Computed values

## low-density amorphous structure of InGaZnO₄ at 5.53 grams per cubic centimetre, Ga atom (bonded to 4 O at 1.82 to 1.88 Å), defect-free, melt-quenched sample 6
LAK on r2SCAN geometries results
remark: such values missed their lab check; a learned potential made the glass
⁷¹Ga quadrupole coupling constant (C_Q): -15.4 MHz

## Ga₂O₃ in the amorphous state, Ga atom (bonded to 5 O at 1.86 to 2.06 Å), defect-free, melt-quenched sample 2
LAK on r2SCAN geometries results
remark: such values missed their lab check; a learned potential made the glass
⁷¹Ga quadrupole coupling constant (C_Q): 7.0 MHz

## amorphous In-Ga-Zn-O (In:Ga:Zn = 2:3:1), Ga atom (bonded to 5 O; 3.50 Å from the defect) at an O vacancy (charge +2; the missing O was bonded to 2 Ga and 1 Zn; nearest metals Zn at 1.6 Å, Ga at 2.4 Å, Ga at 2.7 Å, Zn at 3.5 Å and Ga at 3.5 Å)
r2SCAN results
remark: such values missed their lab check; a learned potential made the glass
⁷¹Ga quadrupole coupling constant (C_Q): -20.6 MHz
asymmetry parameter η of the electric field gradient tensor: 0.38

## amorphous In-Ga-Zn-O (In:Ga:Zn = 5:1:6), Ga atom (bonded to 4 O; 2.85 Å from the defect) at interstitial H (charge -1; as a hydroxyl; nearest metals In at 2.6 Å, In at 2.7 Å, In at 2.7 Å, Zn at 2.8 Å and Ga at 2.9 Å)
r2SCAN results
remark: such values missed their lab check; a learned potential made the glass; metals trap two of the electrons, and in HSE06 such forms are almost never as stable as charge +1; includes a lasting rearrangement of the glass
⁷¹Ga quadrupole coupling constant (C_Q): 22.6 MHz
asymmetry parameter η of the electric field gradient tensor: 0.73